First-principles data

## zincblende Si0.5Ge0.5, Ge interstitial, chemically ordered alloy, defect charge +2
r2SCAN meta-GGA results
remark: such values missed their lab check; one k-point can split like atoms by about 0.3 eV; the frozen core may make Si's shifts 10 to 20% too large
initial-state Si 2p binding-energy shift from the perfect crystal (mean over 4 atoms 2.5 Å from the defect's centre): 0.91 eV
initial-state Si 2p binding-energy shift from the perfect crystal (mean over 5 atoms 4.6 Å from the defect's centre): 0.48 eV

## elemental silicon, Os interstitial, net charge +2 e
r2SCAN meta-GGA results
remark: such values missed their lab check; one k-point can split like atoms by about 0.3 eV; the frozen core may make Si's shifts 10 to 20% too large
initial-state Si 2p binding-energy shift from the perfect crystal (one atom 2.4 Å from the defect's centre): 1.24 eV
initial-state Si 2p binding-energy shift from the perfect crystal (mean over 3 atoms 2.5 Å from the defect's centre): 1.19 eV
initial-state Si 2p binding-energy shift from the perfect crystal (mean over 6 atoms 2.7 Å from the defect's centre): 0.85 eV
initial-state Si 2p binding-energy shift from the perfect crystal (mean over 5 atoms 4.5 Å from the defect's centre): 0.56 eV